Computed values

the gas-phase dissociative ionization e⁻ + NiClBr → NiBr⁺ + Cl + 2 e⁻
functional: ωB97M-V//ωB97X-D3(BJ)
remark: not checked against measurements; a ground state's spin is unsure
thermodynamic energy threshold E$_{thr}$ at 0 K: 12.66 eV